Simulation summary

Crystal & Space group & System & Functional & Remark & Result \\
\hline
amorphous Si$_{42}$C$_{10}$O$_{64}$ cell representing H-free SiOC with 9 at.% C & - & reaction Si-O + NH3 → Si-NH2 + H-O of one molecule with one Si-O bond, pre-reaction complex at a representative 1.61 Å Si–O bond, attacked Si coordinated by 4 O, leaving O by 2 Si at 129° to that bond & r2SCAN+rVV10 & the glass is a bond-switching model & Si–O distance for the scissile bond (attacked to departing atom) 1.62 Å; distance from the molecule-derived N to the attacked Si site 6.28 Å; distance of the transferred hydrogen atom from the molecule's nitrogen atom 1.02 Å; distance d(O–H) between the leaving and transferred atoms 5.62 Å \\
gas-phase reaction SiH3(NEt2) + NH3 → SiH2(NH2)(NEt2) + H2 & - & - & r2SCAN-D4//PBE0-D3(BJ) & - & enthalpy change of the reaction at 298 K -58.1 kJ mol⁻¹ \\
SiMe3(NEt2) adsorbed on β-Si3N4(0001) with 6.0 F and 6.0 NH per nm² & - & coverage 0.67 per nm², intact & r2SCAN+rVV10 & - & surface distortion energy 0.01 eV; E$_{def}$(adsorbate) 0.02 eV; interaction energy (E$_{int}$) of the distorted fragments, adsorbate and surface -0.62 eV; ΔE$_c$,nl on adsorption (nonlocal dispersion term) -0.46 eV \\
brookite TiO2 with 3 Te for Ti in 8 formula units & - & one quasi-random cell, stress-free & DFT-PBEsol & the same calculation in r2SCAN+rVV10 missed its lab check; these methods wrongly put other TiO2 phases below rutile; the brookite cell's phonons weren't tested & energy relative to rutile -73.2 meV per formula unit \\
Si(100)-(2×1) with the dangling bond of every dimer atom saturated by one Cl & - & Cl atom (in Cl2MoO2; bonded to Mo; one of 2 alike) of reacted MoO2Cl2 (turned into Cl3MoO2 (with Cl from the slab, on Si)), adsorbate coverage of 0.85 per nm² & r2SCAN+rVV10 & other products may be lower & r(Cl-Mo) 2.29 Å; Δz above the uppermost heavy atom of the adsorbate-free surface 2.3 Å \\
amorphous SiO2 with 4.1 OH per nm² & - & HfI4 adsorbed on a full inhibitor layer of trimethoxy(propyl)silane (bound by Si(nPr)(OMe)3 + H* → SiC5H13O2* + CH4O; 2.8 per nm²), less one molecule per cell,, 1.45 nm² cell & transition-state theory on ωB97M-V//r2SCAN+rVV10 & not checked against measurements; one patch of a glass that a learned potential made; the slab has a lower form; with estimated vibrations & Arrhenius parameter E$_a$ of molecular desorption at 250 °C 1.72 eV; base-10 logarithm of the rate constant for desorption of the intact molecule in s⁻¹ at 150 °C -2.4; base-10 logarithm of the rate constant for desorption of the intact molecule in s⁻¹ at 250 °C 1.6; base-10 logarithm of the rate constant for desorption of the intact molecule in s⁻¹ at 350 °C 4.2 \\
CH$_2$C(CH)CH$_2$ adsorbed on Si-terminated t-WSi$_2$(112) & - & - & r2SCAN+rVV10//rev-vdW-DF2 & the same calculation in rev-vdW-DF2 missed its lab check & reaction energy of formation from gaseous CH$_4$ and gaseous H$_2$ 3.64 eV \\
C & Fd-3m & (110) surface, 18.9 Å slab, relaxed in the 1×1 cell, cut between atomic planes 1.26 Å apart, for the outermost C atom & DFT (r2SCAN) & - & outward displacement from the ideal bulk position -0.17 Å; lateral displacement relative to the bulk-terminated position 0.11 Å; net Bader charge -0.04 e; closest C–C separation 1.429 Å \\
bare TiN(100) surface & - & reaction [C6H4N3]* + Ru(tmm)(CO)3 → [C6H4N3]Ru(tmm)(CO)2* + CO (Ru(tmm)(CO)3 = tricarbonyl(trimethylenemethane)ruthenium) at a full inhibitor layer of benzotriazole (bound by benzotriazole → C6H4N3* + ½ H2; 5.0 per nm²), less one molecule per cell,, 1.78 nm² periodic slab, gas held at 10 Pa & transition-state theory on optB88-vdW//r2SCAN+rVV10 & not checked against measurements; from a constrained structure, not a true saddle; with estimated vibrations & log k (base 10, k in s⁻¹) for the surface reaction from the adsorbed state at 250 °C -37.7 \\
Si–O bond-breaking reaction in HF-assisted aqueous hydrolysis of a low-k organosilicate, modeled by the Si(CH$_3$)$_3$-OSiH$_3$ cluster & - & microsolvated by 3 additional H2O, c(etchant) = 1 mol/L, direct path without an adduct & r2SCAN-D4/SMD//B3LYP-D4 & this method missed its lab check & free energy of the pre-reaction complex with respect to the isolated reactants at 25 °C 23.2 kJ mol⁻¹; G(TS) − G(separated reactants) at 25 °C for forming Si-O, breaking Si-O and transferring 5 H 106.7 kJ mol⁻¹; ΔG(separated reactants → product complex) at 25 °C 35.3 kJ mol⁻¹ \\
twofold-coordinated N with a dangling bond (bonded to two Si) near the Si$_4$O$_5$N$_2$/Si(001) interface & - & 4.6 Å into the amorphous Si4O5N2 from interface 2, total charge 0, reaction: N-H + H′2 → N-H′ + HH′ & r2SCAN + transition-state theory with a kT/h prefactor & one path at one site in one model; the reactants have a lower arrangement; not checked against measurements & log10 of the forward rate constant (s⁻¹) from the ZPE-corrected barrier at 125 °C -25.0; log10 of the forward rate constant (s⁻¹) from the ZPE-corrected barrier at 400 °C -9.3 \\
2L WS$_2$ (R-type, midpoint of the AbA BcB → AbA CaC path) & - & out-of-plane pressure of 2 GPa, stacking labeled bottom to top, anions in uppercase & r2SCAN+rVV10 & not checked against measurements & relative stacking enthalpy (AbA BcB set to zero) 24.55 meV per unit cell; interlayer distance between facing atomic planes 3.026 Å \\